* NbMoS4 (P-3m1): PBEsol (remark: doubtful) density of states within about 0.4 eV of the Fermi level 0.351 states/eV per atom